Calculated properties

low-density a-InGaZnO4 model with ρ = 5.53 g·cm⁻³, Zn atom (bonded to 4 O at 1.86 to 2.13 Å), defect-free, melt-quenched sample 5 by r2SCAN with semicore states (remark: such values missed their lab check; a learned potential made the glass; the sign means little, as η is near 1) => nuclear quadrupole coupling constant C_Q of ⁶⁷Zn 28.2 MHz